Computed values

(010) monoclinic ordered GeTe₀.₇₅Se₀.₂₅ surface (P2/c), outermost layer Te, subsurface Se by r2SCAN+rVV10 → vertical relaxation of surface tellurium (negative towards the centre of the slab) 0.14 Å
orthorhombic disilicon dinitride oxide (Cmc2₁), F–vacancy complex (F_O–V_N) by HSE06 (remark: F_O–v_N can rearrange into a lower defect; v_N can rearrange into a lower defect) → E_bind (F_O⁺ + V_N⁺ ⇌ (F_O-V_N)²⁺, positive if bound) -0.49 eV, E_bind (F_O⁻ + V_N⁻ ⇌ (F_O-V_N)²⁻, positive if bound) 0.04 eV
monoclinic Na₈Ga₂O₇ (sodium gallium oxide) (P2₁/c), Mg dopant on a Ga site (Mg_Ga), site 4e at 0.19 0.72 0.15 by r2SCAN with HSE06 band edges (remark: further charges may be stable) → emission FWHM at 300 K for electron capture in charge state 0 0.60 eV
orthorhombic ZrMnSi₂ (zirconium manganese silicide) (Immm), neutral vacancy on the Mn sublattice (V_Mn), site 4g at 0 0.25 0, Mn-rich by r2SCAN → unrelaxed E_form 2.18 eV, change in net magnetisation 3.3 μB
cubic Sr₃Ir₄Sn₄ intermetallic (I-43m), (110) face, outermost layer Ir, subsurface Sn by r2SCAN → work function 3.81 eV
(110) orthorhombic Mg₂AsN₃ surface (Cmc2₁), outermost layer N, subsurface MgAsN by r2SCAN → occupied surface-state energy relative to the VBM 0.13 eV, energy of the lowest unoccupied surface state below the CBM 0.48 eV, direction-averaged surface stress (tensile positive) -1.1 N/m
zircon-type YAsO4 (I41/amd), Cl on O's site by HSE06 → (+/−) level relative to the valence band maximum 3.65 eV, (+/−) level's depth below the conduction band minimum 2.46 eV
P2S7 (P21/c), self-trapped electron by r2SCAN+rVV10 → energy gain upon self-trapping 0.39 eV, level position below the CBM 1.53 eV, structural distortion energy ΔE_dist 1.14 eV, hopping barrier 0.39 eV
orthorhombic ZnAlCrS₄ (zinc aluminum chromium sulfide) (Imma), (110) face, outermost layer a half layer of Zn, subsurface 2 S by r2SCAN → on-site magnetic moment μ of the outermost Cr atoms 2.69 μB
AgBSe2 (P-1), (-111) surface, ending in Ag over Se by r2SCAN+rVV10 → direction-averaged surface stress (tensile positive) 0.0 N/m
Ta4C3N (Pm-3m), C and N on each other's sites, charge: 0 by r2SCAN → ΔE for site exchange of a nearby atom pair -0.43 eV
Sr4Zr3TiO12 (P-1), Sr vacancy, site 2i at 0.0 0.48 0.74, in the growth that favours it most by r2SCAN with HSE06 band edges (remark: further charges may be stable) → E_f(q = +2, EF = E_VBM) 2.57 eV, E_f(q = +1, EF = E_VBM) 3.17 eV, E_f(q = 0, EF = E_VBM) 3.60 eV, E_f(q = -2, EF = E_VBM) 5.46 eV